Computed values

Cu4AlSi(11-20) slab (space group P3m1); r2SCAN; work function 4.8 eV
MgSi8C8(0001) slab (space group P-6m2); PBEsol; work function 4.3 eV
Zr3Ag(311) slab (space group Pm-3m); r²SCAN+rVV10; work function 3.8 eV
YNiSi2(100) slab (space group Cmcm), no spin; r2SCAN; work function 4.2 eV
RhH3(001) slab (space group C2/m); r²SCAN+rVV10; work function 5.2 eV
Ta2NbB2 (space group Cmmm), (201) surface; r2SCAN; work function 4.5 eV
Zr2NbAl(111) slab (space group Cmcm); r2SCAN; work function 3.5 eV
CaSi2Se2(01-11) slab (space group P-3m1); r²SCAN+rVV10; work function 4.4 eV